Calculated properties

1. ordered PbSe0.8Te0.2 in I4/m, No. 87: SOGGA incompressibility 53 GPa
2. cubic Al3Pu: MACE-MPA-0 (machine-learned potential) (remark: not the ground state) incompressibility 76 GPa
3. Zn2Rh4TiGe in P4/mmm, No. 123: PBEsol incompressibility 218 GPa
4. manganese hexafluorotitanate (MnTiF6) in Fm-3m, No. 225: LDA incompressibility 99 GPa
5. Al2ZnTa in I4/mmm, No. 139: vdW-DF3-opt2 incompressibility 135 GPa
6. ordered Mg0.4Cd0.6Te in I-4m2, No. 119: HSE06 incompressibility 38 GPa
7. Sn2Mo5V in P-4m2, No. 115: MACE-MPA-0 (machine-learned potential) incompressibility 233 GPa
8. SnPbMgTe3 in P3m1, No. 156: r2SCAN incompressibility 45 GPa
9. Tl2PdIr2FeTi2 in P-4m2, No. 115: r2SCAN incompressibility 190 GPa
10. LiSc4Ru2 in R-3m: HISS incompressibility 96 GPa
11. Zn2BaO3 in Immm, No. 71, lattice fixed to that of SrZn2O3: PBEsol incompressibility 163 GPa
12. PbLa2SrO6 in R-3, No. 148: PBEsol incompressibility 83 GPa